Calculated properties

Bi2Se3 on HfSeS; r2SCAN+rVV10 with HSE06 band edges (remark: this method failed a lab check: barrier for holes); Ev(HfSeS) - Ev(Bi₂Se₃): 0.198 eV
bilayer with MoTe₂ on top of HgI₂; r2SCAN+rVV10 with HSE06 band edges (remark: this method failed a lab check: barrier for holes); Ev(HgI₂) - Ev(MoTe₂): -1.33 eV
bilayer with PtTe₂ on top of MoₓW₁₋ₓS₂ (x = 0.75); r2SCAN+rVV10 with HSE06 band edges (remark: this method failed a lab check: barrier for holes); Ev(Mo₀.₇₅W₀.₂₅S₂) - Ev(PtTe₂): -1.50 eV
bilayer with BiOCl on top of GeSe; r2SCAN+rVV10 with HSE06 band edges (remark: this method failed a lab check: barrier for holes); Ev(GeSe) - Ev(BiOCl): 3.19 eV